{"compound": "a-HfO2 with a surface OH coverage of 6.7 per nm²", "system": "bis(cyclopentadienyl)dimethylhafnium adsorbed on a full inhibitor layer of bis(dimethylamino)dimethylsilane (bound by SiMe2(NMe2)2 + H* → SiC4H12N* + C2H7N; 1.7 per nm²), 1.19 nm² supercell", "method": "transition-state theory on r²SCAN+rVV10", "remark": "not checked against measurements; one patch of a glass that a learned potential made; with estimated vibrations", "Arrhenius E_des for intact molecular desorption at 250 °C [eV]": 0.50, "base-10 logarithm of the Arrhenius A factor for non-dissociative desorption in s⁻¹ at 250 °C": 17.8, "log10 k_des (k_des in s⁻¹) for desorption of the intact molecule at 150 °C": 11.8, "log10 k_des (k_des in s⁻¹) for desorption of the intact molecule at 250 °C": 12.9}
{"compound": "clean monoclinic ZrO2(-111) surface", "system": "surface O atom (bonded to 4 Zr; 2.1 Å below the surface's top heavy atom; one of 6 alike)", "method": "r²SCAN on r²SCAN+rVV10 geometries", "O Bader charge (ground state) [e]": -1.36, "Bader atomic charge q(O) in the core-hole final state, hole charge counted [e]": -0.85, "spread of the O 1s initial-state shifts across like atoms (highest minus lowest) [eV]": 0.31}
{"compound": "Ru(0001), with a quarter layer of O in hcp hollows (2×2)", "system": "surface Ru atom (bonded to O and 9 Ru, and to Cl of the adsorbate; 1.1 Å below the adsorbate-free surface's top heavy atom; one of 2 alike) beside the adsorbed product of the step HfCl4 → HfCl3* + Cl*, coverage 0.99 per nm²", "method": "r²SCAN on r²SCAN+rVV10 geometries", "remark": "the product may have lower forms", "Ru Bader charge (ground state) [e]": 0.33, "Bader atomic charge q(Ru) in the core-hole final state, hole charge counted [e]": 0.01}
{"compound": "dried a-SiO2 with strained, exposed Si sites and 1.4 free OH/nm²", "system": "reaction Ge2H6 → Ge2H5* + H* (with the H going to the surface's O, opening one of the surface's Si-O bonds), 1.45 nm² supercell", "method": "r²SCAN+rVV10", "remark": "one patch of a glass that a learned potential made; the slab has a lower form", "final-state (FS) bond length of the new H–O bond [Å]": 0.97, "final-state (FS) bond length of the new Ge–Si bond [Å]": 2.35}
{"compound": "zinc-blende silicon carbide", "system": "carbon-site boron (B_C)", "method": "HSE06 hybrid DFT", "remark": "a lower state may be missing; not checked against measurements", "free-to-bound emission linewidth at 300 K (electron capture in charge state 0) [eV]": 0.45}
{"compound": "CH2N(C)CH2* → CH2NC* + CH2* on Ni-terminated δ-Ni2Si(100) (lattice parameters b < a < c)", "method": "rev-vdW-DF2", "remark": "this method missed its lab check", "activation barrier relative to the adsorbed reactant [eV]": 1.16}
{"compound": "a single N adatom on Cu(110)", "method": "transition-state theory on RPBE with r²SCAN+rVV10's prefactor", "remark": "the same calculation in r2SCAN+rVV10 missed its lab check on barriers", "hop frequency per pathway in the second easiest direction at 25 °C [s⁻¹]": 19, "hop frequency per pathway in the second easiest direction at 100 °C [s⁻¹]": 4200, "hop frequency per pathway in the second easiest direction at 250 °C [s⁻¹]": 2e+06, "hop frequency per pathway in the second easiest direction at 400 °C [s⁻¹]": 5.9e+07}
{"compound": "a-InGaZnO4", "system": "Ga atom (bonded to 4 O; 3.40 Å from the defect) at interstitial H (charge -1; as H on metal; nearest metals In at 1.9 Å, In at 2.2 Å, Ga at 2.6 Å, Ga at 2.6 Å and Zn at 2.8 Å)", "method": "HSE06 on r²SCAN geometries", "remark": "such values missed their lab check; a learned potential made the glass; usually not the lowest form at this charge; the sign means little, as η is near 1", "⁷¹Ga quadrupolar coupling constant C_Q [MHz]": -21.2}